First-principles data

[r2SCAN+rVV10] methylated amorphous SiO2 (a model of SiOCH), with 2.8 Si-CH3 and 1.4 OH per nm², reaction triazole → C2H2N3* + H* (by N-H scission, opening one of the surface's Si-O bonds; triazole = 1,2,4-triazole), 1.45 nm² cell (remark: one patch of a glass that a learned potential made; the slab may have a lower form): H–O separation at the saddle point for the bond that forms = 1.24 angstrom, N–Si separation at the saddle point for the bond that forms = 1.91 angstrom, N–H separation at the saddle point for the bond that breaks = 1.21 angstrom, O–Si separation at the saddle point for the bond that breaks = 2.08 angstrom, lower bound on ν_imag of the transition state = 615 cm⁻¹
[r2SCAN+rVV10] amorphous TiO2 with 4.1 OH per nm², reaction O-H* + MoO2(acac)2 → O-MoO(OH)(acac)2* (MoO2(acac)2 = bis(acetylacetonato)dioxomolybdenum), 1.46 nm² cell (remark: one patch of a glass that a learned potential made): H–O separation at the saddle point for the bond that forms = 1.21 angstrom, Mo–O separation at the saddle point for the bond that forms = 2.20 angstrom, O–H separation at the saddle point for the bond that breaks = 1.20 angstrom, lower bound on ν_imag of the transition state = 1271 cm⁻¹
[r2SCAN+rVV10] Cu2O(100) with 5.6 bridging OH/nm² (model of native copper oxide), reaction Ru(chd)(CO)3 → C9H7O3Ru* + H* (by C-H scission; Ru(chd)(CO)3 = tricarbonyl(1,3-cyclohexadiene)ruthenium), cell footprint 1.43 nm²: H–O separation at the saddle point for the bond that forms = 1.21 angstrom, C–Cu separation at the saddle point for the bond that forms = 1.92 angstrom, C–H separation at the saddle point for the bond that breaks = 1.59 angstrom, lower bound on ν_imag of the transition state = 831 cm⁻¹
[r2SCAN+rVV10] a-Al2O3 with a surface OH coverage of 7.2 per nm², reaction OH* + EtSH → SEt* + H2O (EtSH = ethanethiol), cell footprint 1.11 nm² (remark: an unconfirmed saddle; one patch of a glass that a learned potential made; other bonds change too; the slab has a lower form): H–O separation at the saddle point for the bond that forms = 1.10 angstrom, Al–S separation at the saddle point for the bond that forms = 2.60 angstrom, S–H separation at the saddle point for the bond that breaks = 1.79 angstrom, lower bound on ν_imag of the transition state = 61 cm⁻¹
[r2SCAN+rVV10] a-HfO2 with a surface OH coverage of 6.7 per nm², reaction C4H12NOSi* + H* → C4H13NOSi at a full inhibitor layer of bis(dimethylamino)dimethylsilane (bound by SiMe2(NMe2)2 + H* → SiC4H12N* + C2H7N; 1.7 per nm²), cell footprint 1.19 nm² (remark: one patch of a glass that a learned potential made): H–O separation at the saddle point for the bond that forms = 1.10 angstrom, O–H separation at the saddle point for the bond that breaks = 1.37 angstrom, O–Hf separation at the saddle point for the bond that breaks = 2.24 angstrom, lower bound on ν_imag of the transition state = 456 cm⁻¹, ZPE correction to the barrier = -0.05 eV
[r2SCAN+rVV10] amorphous Si3N4 with 4.3 NH2 and 4.3 NH per 100 Å² of surface, reaction N-H* + SiPh(OMe)3 → N-SiPh(OMe)2* + MeOH (SiPh(OMe)3 = trimethoxy(phenyl)silane), cell footprint 1.16 nm² (remark: one patch of a glass that a learned potential made; the slab has a lower form): H–O separation at the saddle point for the bond that forms = 1.26 angstrom, Si–N separation at the saddle point for the bond that forms = 1.80 angstrom, N–H separation at the saddle point for the bond that breaks = 1.24 angstrom, Si–O separation at the saddle point for the bond that breaks = 2.07 angstrom, lower bound on ν_imag of the transition state = 1090 cm⁻¹, zero-point energy difference between the transition state and the separated reactants = -0.09 eV
[r2SCAN+rVV10] TiN(111), with a full layer of O in the places of the next N, and H on one O in three, reaction O-H* + MoO2Br2 → O-MoOBr2(OH)*, 0.93 nm² cell: H–O separation at the saddle point for the bond that forms = 1.32 angstrom, Mo–O separation at the saddle point for the bond that forms = 2.71 angstrom, O–H separation at the saddle point for the bond that breaks = 1.09 angstrom, lower bound on ν_imag of the transition state = 221 cm⁻¹